Computed values

r²SCAN+SOC predicts that a neutral vacant palladium site (VPd) (site 5 of 5) in BiAuPd<sub>14</sub> (P4/mmm) (cell size N<sub>atoms</sub> = 32) has a density of states within about 0.4 eV of the Fermi energy of 1.268 states/eV per atom. HSE12 predicts that yttrium at the zirconium position (YZr) in Ni<sub>2</sub>ZrHfGe<sub>4</sub> (P4mm) (on 1 of 4 sublattice sites) has a density of states within about 0.4 eV of the Fermi energy of 0.348 states/eV per atom. r²SCAN+SOC predicts that A15 SnTa<sub>3</sub> has a density of states within about 0.4 eV of the Fermi energy of 0.935 states/eV per atom. hybrid DFT (HSE06) gives boron at the carbon position (BC) in AlGaTa<sub>4</sub>C<sub>2</sub> (P-6m2) (on 1 of 8 sublattice sites) a density of states within about 0.4 eV of the Fermi energy of 0.261 states/eV per atom. SG4 predicts that a neutral N interstitial in Co2NiCuAl4 (Amm2) (32-atom cell) has a density of states within about 0.4 eV of the Fermi energy of 0.490 states/eV per atom. hybrid DFT (HSE06) predicts that Hf5Ta2C7 (P-1) has a density of states within about 0.4 eV of the Fermi energy of 0.158 states/eV per atom. optPBE-vdW predicts that Cu<sub>5</sub>Pd<sub>6</sub>Ge (Immm) has a density of states within about 0.4 eV of the Fermi energy of 0.288 states/eV per atom. r²SCAN+rVV10 gives Sr2Ni3 (Cmce) a density of states within about 0.4 eV of the Fermi energy of 0.755 states/eV per atom. DFT (r2SCAN) gives phosphorus at the arsenic position (PAs) in a sheet of SnAsTe<sub>3</sub> (on 1 of 7 sublattice sites) (remark: doubtful: the cells may differ in a second way, such as a distortion that only some of them made, so their differences needn't come from the stated change) a density of states within about 0.4 eV of the Fermi energy of 0.379 states/eV per atom. r²SCAN+D3(BJ)-ATM predicts that a neutral vacant yttrium site (VY) (site 2 of 3) in AgY<sub>5</sub>Mg<sub>4</sub> (P4/mmm) (cell size N<sub>atoms</sub> = 40) has a density of states within about 0.4 eV of the Fermi energy of 0.939 states/eV per atom. DFT (r2SCAN) gives a neutral indium-on-zinc antisite defect (InZn) (site 3 of 3) in InZn<sub>12</sub> (C2/m) (cell size N<sub>atoms</sub> = 26) a density of states within about 0.4 eV of the Fermi energy of 0.291 states/eV per atom. DFT (r2SCAN) predicts that a neutral antimony-on-gallium antisite defect (SbGa) in GaBAsSb (Pmm2) (cell size N<sub>atoms</sub> = 32) has a density of states within about 0.4 eV of the Fermi energy of 0.163 states/eV per atom.